Q: What does PET-MAD-S 1.6 (machine-learned potential) give for CdLa2 (space group Cmcm) (remark: doubtful: it relaxed to a cell whose proportions differ from the given one's by over 8%)?
A: The energy of formation is -0.2 eV/atom.